DFT results

| Compound | System | Functional | Remark | O 1s XPS binding energy shift vs. the mean over O atoms in the defect-free film [eV] |
|---|---|---|---|---|
| melt-quenched amorphous InGaZnO4 (quench rate 270 K/ps) | O atom (of a hydroxyl; neighbours Ga at 1.85 Å (which has 4 O), Zn at 1.99 Å (4 O); H at 0.975 Å; 0.98 Å from the defect) at an O vacancy holding two H (charge +2; as one H on metal and a hydroxyl; the missing O was bonded to 1 In, 1 Ga and 2 Zn; nearest metals Ga at 1.8 Å, In at 2.1 Å, Zn at 2.4 Å, Zn at 2.5 Å and In at 3.5 Å) | r2SCAN ΔSCF | a learned potential made the glass; without the cell's charged background, about 0.2 eV higher per unit of positive charge | 2.00 |